DFT results

At the DFT-LDA level, Cd2Zn4S3Se3 (P3m1, no. 156) (+0.5% biaxial strain in the (10-10) plane) shows an energy relative to the unstrained cell of 0.304 meV/atom and a mean in-plane stress, positive in tension of 0.589 GPa.
According to r2SCAN meta-GGA, ordered In0.25Ga0.75P0.25As0.75 (Pmm2, no. 25) (remark: without LO-TO splitting) has a highest zone-center phonon of 346 cm⁻¹.
At the HSE06 hybrid DFT level, BeCu2GeSe4 (I-42m, no. 121) shows a volume of 20.5 Å³ per atom.
At the TPSS level, NiCuSb2 (P-3m1, no. 164) (+1% biaxial strain in the (11-20) plane) shows a density of states within about 0.2 eV of the Fermi level of 0.379 states/eV per atom and a mean Fermi velocity of 7.410 10⁵ m/s.
At the mBEEF level, Cs2PdF3Cl (Amm2, no. 38) shows a calculated band gap of 2.32 eV.
At the r2SCAN meta-GGA level, Ba2Ga3Si (P6/mmm, no. 191) (-2% biaxial strain in the (11-20) plane) shows a density of states within about 0.4 eV of the Fermi level of 0.434 states/eV per atom, an energy relative to the unstrained cell of 7.907 meV/atom and a mean in-plane stress, positive in tension of -2.327 GPa.
At the DFT (PBEsol) level, PdAu2In (F-43m, no. 216) shows a density of states within about 0.2 eV of the Fermi level of 0.323 states/eV per atom, a mean Fermi velocity of 11.63 10⁵ m/s and an energy relative to the P4/mmm structure of 32.21 meV/atom.
According to DFT (PBEsol), NaAlS2 (P-3m1, no. 164) has a shear modulus (Hill average) of 39.17 GPa, a Young's modulus (Hill average) of 97.26 GPa, an elastic constant C11 of 139.9 GPa, an elastic constant C12 of 43.42 GPa and an elastic constant C13 of 21.87 GPa.